First-principles data

compound & system & method & remark & result \\
\hline
InGaZnO$_4$ in the amorphous phase & O atom (neighbours Ga at 1.83 Å (which has 4 O), Ga at 1.92 Å (4 O), In at 2.28 Å (4 O); 2.8 Å from the defect) at an O vacancy (charge 0; the missing O was bonded to 2 In and 2 Ga; nearest metals In at 1.6 Å, Ga at 2.0 Å, Ga at 2.4 Å, In at 2.6 Å and Zn at 2.9 Å), broadened by 1 eV, energy scale aligned to the experimental peak of ZnO & r²SCAN with half a core hole & such values missed their lab check; a learned potential made the glass & X-ray absorption onset E$_{onset}$ at the O K edge (0.25 Mb criterion) 530.94 eV; absorption-weighted mean photon energy ⟨E⟩ at the O K edge from 528 to 548 eV 538.75 eV; location of the 1st of 3 maxima in the O K-edge absorption cross-section 533.8 eV; hν at the 2nd of 3 O K-edge absorption maxima 536.8 eV; energy of the 3rd of 3 peaks in the O K-edge XAS spectrum 542.1 eV \\
Al,Si-codoped polar orthorhombic (Pca2_1) ZrO$_2$ with Al on 12.5% and Si on 6.25% of the cation sites and compensating vacancies on 3.12% of the O sites & fully relaxed, single Zr$_{26}$Al$_4$Si$_2$O$_{62}$ SQS & r²SCAN+rVV10 & the polar phase is strongly distorted & density ρ 5.531 g/cm^3 \\